Simulation summary

Rb₂CdO₂ (space group No. 60) was studied in r²SCAN+rVV10, where its theoretical density equals 5.06 g cm⁻³, its decomposition energy ΔE_d (compound minus competing phases) equals -20 meV/atom and its cohesive energy equals 3.03 eV atom⁻¹.

BeCO₃ (space group No. 167) was studied in DFT-HSE06, where its theoretical bandgap energy equals 6.66 eV.

Ba₂SrTi₃O₉ (space group No. 36) was studied in DFT-r2SCAN, where its theoretical minimum direct band gap equals 2.41 eV.

Within DFT-r2SCAN, In₂Te₄O₁₁ (space group No. 15) (non-spin-polarized) is found to have a shear elastic modulus of 30 GPa and an E of 73.6 GPa.

Cu₂MgSnS₄ (space group No. 6) was studied in DFT-r2SCAN, where its average volume per atom equals 18.6 Å^3/atom.

Within DFT-r2SCAN, Cs2SnSbAs (space group Ima2) is found to have an average volume per atom of 44.5 Å^3/atom.

Eu₂RhPd (space group No. 38) was studied in DFT-PBE, where its theoretical density equals 8.87 g cm⁻³, its decomposition energy ΔE_d (compound minus competing phases) equals 53 meV/atom, its cohesive energy equals 3.86 eV atom⁻¹ and its total DOS at the Fermi energy equals 2.51 per eV per atom.

GdBi₃O₆ (space group No. 12) was studied in r²SCAN+rVV10, where its theoretical density equals 8.22 g cm⁻³ and its cohesive energy equals 4.80 eV atom⁻¹.

Within DFT-r2SCAN, ZrNi₄B (space group No. 160) is found to have a formation enthalpy of -0.43 eV atom⁻¹.

KZnP (space group No. 194) was studied in DFT-r2SCAN, where its theoretical density equals 3.10 g cm⁻³, its decomposition energy ΔE_d (compound minus competing phases) equals -106 meV/atom and its cohesive energy equals 2.50 eV atom⁻¹.

RbLaHf₂O₆ (space group No. 123) was studied in r²SCAN+rVV10, where its decomposition energy ΔE_d (compound minus competing phases) equals 11 meV/atom.

InAlSiSe4 (space group I-4) was studied in DFT-HSE06, where its theoretical minimum direct band gap equals 2.34 eV.